Simulation summary

CuInSe2 [Pmn21] by PBE+D3(BJ) → calculated band gap 0.00 eV [lab value: CuInSe2 (tetragonal, I-42d): band gap 1.01 eV (direct)]